Calculated properties

With LAK on r2SCAN geometries, we obtain for an O atom (bonded to 2 In, 1 Ga and 1 Zn; 2.86 Å from the defect) at an O vacancy holding one H (charge +1; as H on metal; the missing O was bonded to 2 In and 2 Zn; nearest metals Zn at 1.7 Å, In at 2.3 Å, Zn at 2.4 Å, In at 2.8 Å and Zn at 4.3 Å) in low-density non-crystalline InGaZnO$_4$ (mass density 5.24 g/cm³) (remark: such values missed their lab check; a learned potential made the glass; includes a lasting rearrangement of the glass) a C_Q (e²qQ/h) of ¹⁷O of 2.44 MHz.